First-principles data

According to r2SCAN+rVV10, the reaction SiH3CH3(g) → SiH3* + CH3* (dissociative adsorption) at the two atoms of one dimer (bare Si and bare Si) on (2×1)-reconstructed Si(001) slab with the remaining surface sites capped by Cl atoms (2.36 nm² cell) has a change in the cell's outward dipole (at the transition state, from the surface before the step) of 0.38 e Å, a Hirshfeld charge of the reacting C atom (at the transition state) of -0.17 e and a change in the cell's outward dipole (with the products adsorbed, from the surface before the step) of 0.19 e Å.